First-principles data

DFT (r2SCAN) predicts that CaAg6Ga2 in P4/mmm has a σ$_{abs}$/V for a small spherical nanoparticle in water at λ = 400–700 nm of 24 μm²/μm³ and a σ$_{abs}$/V for a small spherical nanoparticle in water at λ = 700–1350 nm of 2.7 μm²/μm³.
r2SCAN+U gives Sr$_3$Co$_2$RuO$_9$ in P1 a d(log moment)/d(log volume) of 0.33 and a bulk modulus of 148 GPa.
DFT (r2SCAN) gives SrMgSn$_3$ in I-4m2 an unscreened Drude plasma frequency ħω_p of 3.47 eV, an unscreened plasma energy (minimum over polarisation directions) of 2.87 eV, a lowest bulk plasmon energy of 11.84 eV, an α$_s$ (opaque sample) of 43 %, a T$_{vis}$ of a 10 nm film of 17 % and a width of the energy range where the principal components of Re ε differ in sign of 0.00 eV.
DFT (r2SCAN) predicts that NdFe2Si2 in I4/mmm (remark: metallic, and in good metals electrons carry most of the heat) has a B/G ratio of 1.72, a v$_l$ of 5.84 km s⁻¹, a speed of sound (transverse waves) of 3.34 km s⁻¹, a Debye velocity of 3.71 km s⁻¹, a Debye temp. of 434 K and an amorphous limit of the lattice thermal conductivity of 1.1 W/(m K).